Crystal & Case & Functional & Remark & Ground-state intrinsic atomic orbital (IAO) charge on the hafnium atom [e] \\
\hline
amorphous Hf$_{0.5}$Zr$_{0.5}$O$_{2}$/amorphous SiO$_{2}$ heterostructure & Hf atom (bonded to 5 O at 1.96 to 2.32 Å and 1 Zr at 3.63 Å; 2.1 Å from the defect's centre; 0.9 Å into the amorphous Hf0.5Zr0.5O2 from the interface) at an O vacancy (charge 0; 2.7 Å into the amorphous Hf0.5Zr0.5O2 from the interface) in a stack & HSE06 & one small model of the interface & 1.39 \\
HfO$_{2}$/SiO$_{2}$/(110) Si heterostructure & Hf atom (bonded to 5 O at 2.02 to 2.11 Å; 3.3 Å from the defect's centre; 3.5 Å into the amorphous HfO2 from the SiO2/HfO2 interface nearest the channel's lower face) at interstitial H (charge +1; 5.2 Å into the amorphous HfO2 from the SiO2/HfO2 interface nearest the channel's lower face) in a stack & HSE06 & one small model of the interface; includes a wider rearrangement of the stack & 1.58 \\
monoclinic HfO2(001) on amorphous SiO2 & Hf atom (bonded to 6 O at 1.99 to 2.24 Å; 2.1 Å from the defect's centre; 1.1 Å into the monoclinic HfO2 from the interface) at an O vacancy (charge +2; 0.6 Å into the amorphous SiO2 from the interface) in a stack & HSE06 & one small model of the interface & 1.63 \\
amorphous HfO$_{2}$/amorphous InGaZn$_{4}$O$_{7}$ heterostructure & added Hf atom (bonded to 6 O at 2.02 to 2.17 Å; 2.0 Å into the amorphous InGaZn4O7 from the interface) at Hf on Zn's site with added H (charge +3; 3.5 Å into the amorphous InGaZn4O7 from the interface) in a stack & HSE06 & one small model of the interface; includes a wider rearrangement of the stack & 1.51 \\